When LaGdFe2O6 [Pm] is calculated with r2SCAN (remark: the magnetic order is undecided), the maximum local magnetic moment is 6.88 μB, the magnetization is 0.66 T and the E(lowest non-FM order) − E(FM) is -77.5 meV per magnetic atom.